Relaxed structures from a DFT study of O on N's site next to O on N's site in BN (F-43m)

They can include metastable forms, forms that only their symmetry keeps from distorting, and reference structures, such as a clean host or a free molecule. Many lattices were held, and may come from another functional. Learned potentials proposed many of the starting structures, and made any amorphous part.

A supercell with the defect (48 B, 46 N and 2 O atoms), relaxed in r2SCAN:
96
Lattice="7.2196 -3.6098 3.6098 7.2196 -1.8049 -5.4147 0 9.0245 -1.8049" pbc="T T T"
N 8.127 4.507 -6.312
N 6.425 6.32 -6.224
B 7.266 -1.798 -5.357
B 7.204 1.795 -5.415
B 8.99 3.622 -5.426
B 7.249 5.418 -5.364
B 5.43 7.204 -5.413
N 8.15 -0.883 -4.493
N 6.308 0.894 -4.511
N 9.917 0.926 -4.528
N 8.108 2.709 -4.514
N 6.319 4.514 -4.499
N 9.869 4.569 -4.516
N 4.516 6.32 -4.52
B 12.962 1.882 -3.687
B 10.783 -3.568 -3.614
B 9.032 -1.779 -3.594
B 7.218 0.005 -3.606
B 10.858 0.044 -3.624
B 5.412 1.811 -3.616
B 9.011 1.813 -3.617
B 7.204 3.611 -3.599
B 10.735 3.668 -3.633
B 5.407 5.415 -3.606
B 8.998 5.446 -3.59
B 3.603 7.224 -3.629
N 11.771 0.961 -2.766
N 8.13 -2.687 -2.672
N 11.726 -2.723 -2.72
N 6.312 -0.897 -2.704
N 9.945 -0.884 -2.708
N 13.539 -0.915 -2.709
N 4.51 0.908 -2.713
N 8.121 0.905 -2.71
N 6.308 2.706 -2.7
N 9.917 2.723 -2.73
N 4.507 4.525 -2.692
N 8.099 4.518 -2.69
N 11.722 4.486 -2.73
N 2.695 6.316 -2.731
N 6.287 6.314 -2.681
B 12.628 -3.641 -1.806
B 7.209 -1.798 -1.792
B 10.831 -1.795 -1.806
B 5.409 0.01 -1.815
B 9.032 0.005 -1.809
B 12.641 0.03 -1.835
B 3.605 1.808 -1.804
B 7.218 1.802 -1.81
B 10.858 1.819 -1.849
B 1.778 3.591 -1.836
B 5.408 3.611 -1.774
B 9.018 3.612 -1.813
B 3.563 5.419 -1.846
B 7.18 5.404 -1.758
B 1.802 7.221 -1.806
N 2.65 4.516 -0.959
O 4.391 6.42 -1.005
N 9.927 -2.703 -0.894
N 4.502 -0.886 -0.919
N 8.118 -0.905 -0.9
N 11.739 -0.891 -0.914
N 2.706 0.911 -0.905
N 6.312 0.899 -0.908
N 9.945 0.902 -0.921
N 0.88 2.69 -0.908
N 4.503 2.73 -0.877
N 8.15 2.688 -0.923
N 9.925 4.515 -0.911
N 6.308 4.453 -0.847
B 3.516 3.634 -0.058
B 10.824 -3.61 -0.003
B 5.384 -1.783 -0.022
B 9.016 -1.811 0.006
B 3.603 0.019 -0.004
B 7.209 -0.013 -0.006
B 10.831 0.001 -0.01
B 1.799 1.813 -0.001
B 5.43 1.803 0.016
B 9.032 1.789 -0.026
B 7.265 3.553 -0.006
B 5.63 4.903 0.511
O 4.161 4.729 0.686
N 8.105 -2.72 0.915
N 2.695 -0.879 0.903
N 6.287 -0.929 0.906
N 9.927 -0.911 0.898
N 4.516 0.91 0.9
N 8.13 0.867 0.882
N 6.425 2.614 0.899
N 8.146 4.504 0.911
B 9.022 -3.614 1.809
B 7.18 -1.851 1.816
B 5.407 -0.004 1.805
B 7.249 1.755 1.803
N 6.309 -2.764 2.766

A supercell with the defect (48 B, 46 N and 2 O atoms), relaxed in HSE06:
96
Lattice="7.2196 -3.6098 3.6098 7.2196 -1.8049 -5.4147 0 9.0245 -1.8049" pbc="T T T"
N 8.127 4.507 -6.312
N 6.426 6.32 -6.223
B 7.265 -1.8 -5.356
B 7.205 1.795 -5.415
B 8.991 3.621 -5.426
B 7.251 5.417 -5.363
B 5.431 7.205 -5.413
N 8.15 -0.883 -4.493
N 6.308 0.894 -4.511
N 9.918 0.926 -4.528
N 8.108 2.709 -4.514
N 6.32 4.514 -4.499
N 9.869 4.57 -4.517
N 4.516 6.32 -4.52
B 12.958 1.873 -3.677
B 10.783 -3.569 -3.617
B 9.032 -1.779 -3.594
B 7.218 0.004 -3.606
B 10.858 0.044 -3.625
B 5.412 1.811 -3.616
B 9.011 1.812 -3.617
B 7.204 3.611 -3.599
B 10.736 3.668 -3.636
B 5.407 5.415 -3.606
B 8.998 5.446 -3.59
B 3.603 7.225 -3.629
N 11.775 0.963 -2.768
N 8.13 -2.687 -2.672
N 11.727 -2.723 -2.72
N 6.313 -0.897 -2.703
N 9.946 -0.883 -2.708
N 13.539 -0.916 -2.709
N 4.51 0.908 -2.714
N 8.121 0.905 -2.71
N 6.308 2.706 -2.699
N 9.918 2.723 -2.731
N 4.507 4.525 -2.692
N 8.099 4.518 -2.69
N 11.722 4.487 -2.73
N 2.693 6.317 -2.733
N 6.287 6.314 -2.681
B 12.629 -3.64 -1.805
B 7.209 -1.799 -1.791
B 10.832 -1.795 -1.806
B 5.409 0.011 -1.815
B 9.032 0.005 -1.809
B 12.642 0.03 -1.834
B 3.605 1.809 -1.804
B 7.218 1.802 -1.809
B 10.858 1.82 -1.848
B 1.778 3.59 -1.836
B 5.409 3.611 -1.774
B 9.019 3.612 -1.812
B 3.563 5.422 -1.846
B 7.18 5.403 -1.758
B 1.802 7.221 -1.806
N 2.649 4.517 -0.96
O 4.385 6.425 -1.011
N 9.928 -2.702 -0.895
N 4.502 -0.885 -0.92
N 8.119 -0.905 -0.9
N 11.739 -0.89 -0.915
N 2.705 0.911 -0.905
N 6.312 0.899 -0.908
N 9.946 0.903 -0.922
N 0.88 2.69 -0.908
N 4.503 2.73 -0.877
N 8.149 2.688 -0.922
N 9.925 4.515 -0.911
N 6.308 4.452 -0.844
B 3.517 3.636 -0.058
B 10.825 -3.611 -0.004
B 5.382 -1.783 -0.022
B 9.016 -1.81 0.006
B 3.603 0.019 -0.005
B 7.209 -0.014 -0.006
B 10.831 0.002 -0.009
B 1.799 1.813 -0.002
B 5.431 1.804 0.016
B 9.032 1.789 -0.026
B 7.265 3.553 -0.004
B 5.628 4.901 0.513
O 4.161 4.734 0.681
N 8.105 -2.72 0.915
N 2.694 -0.878 0.903
N 6.287 -0.929 0.906
N 9.928 -0.91 0.897
N 4.516 0.91 0.9
N 8.13 0.867 0.882
N 6.426 2.613 0.9
N 8.145 4.504 0.911
B 9.022 -3.614 1.809
B 7.18 -1.852 1.817
B 5.407 -0.004 1.805
B 7.251 1.755 1.803
N 6.309 -2.766 2.768

A supercell with the defect (48 B, 46 N and 2 O atoms), relaxed in PBEsol:
96
Lattice="7.2196 -3.6098 3.6098 7.2196 -1.8049 -5.4147 0 9.0245 -1.8049" pbc="T T T"
N 8.127 4.508 -6.313
N 6.421 6.321 -6.224
B 7.262 -1.802 -5.359
B 7.205 1.795 -5.415
B 8.993 3.62 -5.425
B 7.25 5.416 -5.364
B 5.431 7.205 -5.413
N 8.149 -0.884 -4.493
N 6.309 0.894 -4.512
N 9.917 0.924 -4.527
N 8.109 2.709 -4.514
N 6.32 4.514 -4.5
N 9.871 4.568 -4.517
N 4.516 6.32 -4.519
B 12.947 1.868 -3.673
B 10.785 -3.57 -3.615
B 9.032 -1.78 -3.594
B 7.218 0.004 -3.606
B 10.856 0.043 -3.625
B 5.413 1.811 -3.616
B 9.011 1.812 -3.616
B 7.205 3.61 -3.599
B 10.737 3.668 -3.63
B 5.407 5.415 -3.607
B 8.999 5.446 -3.589
B 3.603 7.224 -3.628
N 11.775 0.965 -2.77
N 8.131 -2.687 -2.673
N 11.727 -2.723 -2.72
N 6.313 -0.897 -2.703
N 9.946 -0.883 -2.708
N 13.539 -0.915 -2.709
N 4.511 0.908 -2.714
N 8.121 0.904 -2.709
N 6.309 2.706 -2.699
N 9.917 2.722 -2.729
N 4.508 4.524 -2.692
N 8.1 4.518 -2.69
N 11.723 4.487 -2.729
N 2.694 6.317 -2.731
N 6.288 6.314 -2.682
B 12.629 -3.638 -1.806
B 7.208 -1.798 -1.792
B 10.832 -1.795 -1.806
B 5.41 0.01 -1.815
B 9.032 0.004 -1.809
B 12.642 0.031 -1.835
B 3.606 1.808 -1.804
B 7.218 1.802 -1.808
B 10.856 1.82 -1.847
B 1.779 3.589 -1.836
B 5.409 3.611 -1.777
B 9.018 3.612 -1.811
B 3.565 5.42 -1.844
B 7.18 5.404 -1.76
B 1.803 7.22 -1.806
N 2.651 4.517 -0.958
O 4.394 6.416 -1.002
N 9.929 -2.702 -0.895
N 4.502 -0.886 -0.919
N 8.119 -0.905 -0.9
N 11.74 -0.89 -0.916
N 2.705 0.911 -0.905
N 6.313 0.899 -0.908
N 9.946 0.903 -0.922
N 0.88 2.69 -0.908
N 4.503 2.729 -0.877
N 8.149 2.689 -0.921
N 9.925 4.515 -0.911
N 6.308 4.456 -0.848
B 3.518 3.631 -0.057
B 10.826 -3.611 -0.003
B 5.384 -1.784 -0.021
B 9.016 -1.81 0.006
B 3.603 0.018 -0.004
B 7.209 -0.013 -0.006
B 10.831 0.001 -0.009
B 1.799 1.812 -0.002
B 5.431 1.803 0.015
B 9.032 1.789 -0.024
B 7.262 3.555 -0.002
B 5.638 4.911 0.502
O 4.166 4.723 0.692
N 8.106 -2.719 0.914
N 2.695 -0.879 0.903
N 6.288 -0.928 0.905
N 9.929 -0.91 0.897
N 4.516 0.909 0.9
N 8.131 0.868 0.881
N 6.421 2.614 0.899
N 8.144 4.504 0.911
B 9.022 -3.614 1.809
B 7.18 -1.849 1.816
B 5.407 -0.003 1.805
B 7.25 1.755 1.804
N 6.308 -2.763 2.764

A supercell with the defect (48 B, 46 N and 2 O atoms), relaxed in RPBE:
96
Lattice="7.2196 -3.6098 3.6098 7.2196 -1.8049 -5.4147 0 9.0245 -1.8049" pbc="T T T"
N 8.126 4.507 -6.312
N 6.421 6.321 -6.223
B 7.261 -1.801 -5.36
B 7.205 1.795 -5.415
B 8.993 3.62 -5.425
B 7.25 5.416 -5.364
B 5.43 7.205 -5.412
N 8.149 -0.884 -4.493
N 6.308 0.894 -4.512
N 9.917 0.923 -4.527
N 8.109 2.709 -4.513
N 6.319 4.514 -4.5
N 9.87 4.568 -4.517
N 4.516 6.32 -4.519
B 12.951 1.874 -3.679
B 10.784 -3.57 -3.614
B 9.032 -1.78 -3.594
B 7.218 0.004 -3.606
B 10.857 0.043 -3.624
B 5.413 1.811 -3.616
B 9.011 1.812 -3.616
B 7.205 3.61 -3.599
B 10.736 3.668 -3.629
B 5.407 5.415 -3.606
B 8.999 5.446 -3.589
B 3.603 7.224 -3.628
N 11.775 0.966 -2.77
N 8.13 -2.687 -2.673
N 11.727 -2.723 -2.719
N 6.312 -0.897 -2.703
N 9.946 -0.883 -2.708
N 13.539 -0.915 -2.708
N 4.511 0.909 -2.714
N 8.121 0.904 -2.709
N 6.308 2.706 -2.7
N 9.916 2.722 -2.728
N 4.507 4.524 -2.693
N 8.1 4.518 -2.69
N 11.723 4.487 -2.728
N 2.694 6.317 -2.731
N 6.288 6.314 -2.682
B 12.628 -3.638 -1.806
B 7.208 -1.798 -1.792
B 10.831 -1.795 -1.806
B 5.409 0.01 -1.815
B 9.031 0.004 -1.809
B 12.641 0.031 -1.835
B 3.606 1.808 -1.804
B 7.218 1.802 -1.809
B 10.857 1.82 -1.848
B 1.779 3.589 -1.836
B 5.409 3.611 -1.776
B 9.018 3.612 -1.811
B 3.564 5.419 -1.845
B 7.18 5.404 -1.76
B 1.802 7.22 -1.806
N 2.651 4.516 -0.958
O 4.397 6.414 -1
N 9.928 -2.702 -0.895
N 4.502 -0.886 -0.919
N 8.119 -0.905 -0.9
N 11.74 -0.89 -0.916
N 2.705 0.911 -0.905
N 6.312 0.898 -0.908
N 9.946 0.903 -0.922
N 0.88 2.69 -0.908
N 4.503 2.728 -0.877
N 8.149 2.689 -0.922
N 9.925 4.515 -0.911
N 6.308 4.457 -0.85
B 3.517 3.629 -0.058
B 10.825 -3.61 -0.003
B 5.385 -1.783 -0.022
B 9.016 -1.81 0.006
B 3.603 0.018 -0.004
B 7.209 -0.013 -0.006
B 10.831 0.001 -0.01
B 1.798 1.811 -0.002
B 5.43 1.803 0.015
B 9.032 1.789 -0.025
B 7.261 3.556 -0.002
B 5.642 4.908 0.506
O 4.167 4.721 0.694
N 8.106 -2.719 0.914
N 2.695 -0.879 0.903
N 6.289 -0.928 0.905
N 9.928 -0.91 0.897
N 4.516 0.909 0.9
N 8.131 0.868 0.882
N 6.421 2.613 0.899
N 8.144 4.504 0.911
B 9.022 -3.614 1.809
B 7.18 -1.849 1.816
B 5.407 -0.003 1.805
B 7.25 1.755 1.804
N 6.308 -2.761 2.763
